Simulation summary

AFQMC on cohesion (with the RPA's size correction) run on Sr₃AlN₃ [P6₃/m] finished: AFQMC atomization energy per atom = 4.24 eV atom⁻¹, proportion of the cohesion energy arising from correlation effects = 48.2 %
DFT-r2SCAN run on V₈Co [I4/mmm] finished: formation energy per atom = -0.1 eV atom⁻¹
DFT-HSE06 run on Sr₂CaO₃ [Fddd] finished: computed energy band gap = 4.9 eV
DFT-r2SCAN run on CuMnGaS₃ [Cm] finished: mass density = 4.03 g/cc, energy relative to the most stable decomposition products = 23 meV/atom, atomization energy per atom = 3.96 eV atom⁻¹